crystal, symmetry, method, result
NbMoN2, "P-3m1, #164", GGA-PBE, crystallographic density Dx 8.616 g/cc; nearest-neighbor distance averaged over all atoms 2.197 Å; lattice parameter along the a axis 2.894 Å; c-axis lattice parameter 5.764 Å; average nearest-neighbor distance at the 6-coordinate Nb site 2.225 Å
CaPbZr2O6, "Pmm2, #25", DFT-LDA, crystallographic density Dx 6.300 g/cc; length of lattice vector b 8.091 Å; c-axis lattice parameter 4.255 Å; average nearest-neighbor distance at the 12-coordinate Ca site 2.844 Å
PbMgS2, P3m1, GGA-PBEsol, crystallographic density Dx 4.432 g/cc; nearest-neighbor distance averaged over all atoms 2.538 Å; lattice parameter along the a axis 4.076 Å; c-axis lattice parameter 7.699 Å; average nearest-neighbor distance at the 4-coordinate Mg site 2.467 Å
MgZnO2, R-3m, DFT-LDA, crystallographic density Dx 5.519 g/cc; nearest-neighbor distance averaged over all atoms 2.085 Å; lattice parameter along the a axis 2.967 Å; c-axis lattice parameter 14.41 Å; shortest interatomic distance involving Zn 2.107 Å
Mo2SSe3, P-6m2, PBE+D3(BJ), crystallographic density Dx 6.679 g/cc; nearest-neighbor distance averaged over all atoms 2.486 Å; lattice parameter along the a axis 3.244 Å; c-axis lattice parameter 25.15 Å; average nearest-neighbor distance at the 6-coordinate Mo site 2.495 Å
Li3Al2NiO6, "C2/m, #12", GGA-PBEsol, crystallographic density Dx 3.906 g/cc; nearest-neighbor distance averaged over all atoms 1.931 Å; lattice parameter along the a axis 4.942 Å; length of lattice vector b 8.339 Å; c-axis lattice parameter 5.053 Å; angle between the a and c axes of the conventional cell 110.4 degrees
MoTiV2O8, "Cm, #8", GGA-PBEsol, crystallographic density Dx 4.406 g/cc; nearest-neighbor distance averaged over all atoms 1.845 Å; lattice parameter along the a axis 12.20 Å; length of lattice vector b 3.779 Å; c-axis lattice parameter 6.405 Å; angle between the a and c axes of the conventional cell 107.4 degrees
cubic RbPbBr3, Pm-3m, GGA-PBE, crystallographic density Dx 4.145 g/cc; nearest-neighbor distance averaged over all atoms 3.235 Å; lattice parameter along the a axis 5.975 Å; average nearest-neighbor distance at the 6-coordinate Pb site 2.987 Å